1. gas-phase reaction Ir(acac)(CO)2 + H2 → IrH(CO)2 + Hacac, acac: acetylacetonato: CCSD(T)//PBE0-D3(BJ) (remark: not checked against measurements) reaction enthalpy ΔHr at T = 298 K 192.3 kJ/mol
2. gas-phase reaction Al(CH3CH(CH2)CH3)2(MeCp) → Al(CH3CH(CH2)CH3)(CH3CHCH2)(MeCp) + CH3: ωB97M-V//PBE0-D3(BJ) (remark: not checked against measurements) reaction enthalpy ΔrH at T = 298 K 338.1 kJ/mol
3. gas-phase reaction SiH2(NMe2)2 + NH3 → SiH(NH2)(NMe2)2 + H2: r2SCAN-D4//PBE0-D3(BJ) reaction enthalpy ΔHr at T = 298 K -59.5 kJ/mol
4. gas-phase reaction Al(CH3)2F → Al(CH2)F + CH4: ωB97M(2)//PBE0-D3(BJ) (remark: not checked against measurements; the program warned about an electronic state) reaction enthalpy ΔrH at T = 298 K 298.1 kJ/mol
5. gas-phase reaction AlH2(Me-amd) → AlH2 + Me-amd, Me-amd: N,N'-dimethylacetamidinate: RPBE//PBE0-D3(BJ) (remark: not checked against measurements) reaction enthalpy ΔrH at T = 298 K 434.1 kJ/mol
6. gas-phase reaction SiF4 → SiF3 + F: PBE0-D3(BJ) reaction enthalpy ΔrH at T = 298 K 654.2 kJ/mol, reaction entropy ΔS at T = 298 K and p = 1 bar 158 J/(mol K)
7. gas-phase reaction Al(iPr)Cl2 → AlHCl2 + propene: ωB97M(2)//PBE0-D3(BJ) (remark: not checked against measurements) reaction enthalpy ΔHr at T = 298 K 110.2 kJ/mol
8. gas-phase protolysis Pt(MeCp)(CH3)3 + N2H4 → Pt(NH2NH)(CH3)3 + MeCpH, MeCpH: 1-methylcyclopentadiene: PBE0-D3(BJ)//ωB97X-D3(BJ) (remark: the same calculation in ωB97M-V missed its lab check on transition metals' reaction enthalpies) enthalpy change of the reaction at 298 K 136.1 kJ/mol
9. the gas-phase abstraction SiH2(CH3)2 + Br → SiH(CH3)2 + HBr: r2SCAN-D4//ωB97X-D3(BJ) enthalpy change of the reaction at 298 K 8.8 kJ/mol
10. the gas-phase reaction AsH2(NEt2) → AsH2(NHEt) + C2H4: ωB97M(2)//PBE0-D3(BJ) (remark: not checked against measurements) reaction enthalpy ΔHr at T = 298 K 75.3 kJ/mol
11. metathesis reaction Al(CH₃)₂Cl + Al(C₂H₅)₃ → Al(C₂H₅)(CH₃)Cl + Al(C₂H₅)₂(CH₃) in the gas phase: PBE0-D3(BJ)//ωB97X-D3(BJ) (remark: not checked against measurements) enthalpy change of the reaction at 298 K -0.9 kJ/mol
12. gas-phase reaction Ir(C2H4)2Cp → Ir(C2H4)2 + Cp: ωB97M-V//PBE0-D3(BJ) (remark: not checked against measurements) reaction enthalpy ΔrH at T = 298 K 352.6 kJ/mol
13. gas-phase reaction CoCp(CO)2 + Si(NH2)4 → Co(NH2)(CO)2 + Si(NH2)3(cyclo[CHCHCHCHCH]), second reactant: a molecular model of an amino group; surface modeled: silicon nitride: r2SCAN-D4//ωB97X-D3(BJ) (remark: not checked against measurements; a ground state's spin is unsure) enthalpy change of the reaction at 298 K 255.9 kJ/mol
14. gas-phase reaction Al(CH3CH(CH3)O)(N(CH3)2)2 → Al(N(CH3)2)2 + CH3CH(CH3)O: r2SCAN-D4//PBE0-D3(BJ) (remark: not checked against measurements) reaction enthalpy ΔrH at T = 298 K 454.2 kJ/mol
15. gas-phase reaction Ge(NEtMe)4 → Ge(NHMe)(NEtMe)3 + C2H4: PBE0-D3(BJ) (remark: not checked against measurements) reaction enthalpy ΔHr at T = 298 K 96.2 kJ/mol, reaction entropy ΔSr (298 K, 1 bar) 187 J/(mol K)
16. gas-phase reaction GaH2(NCO) → GaH + HNCO: CCSD(T)//PBE0-D3(BJ) (remark: not checked against measurements) reaction enthalpy ΔHr at T = 298 K 144.8 kJ/mol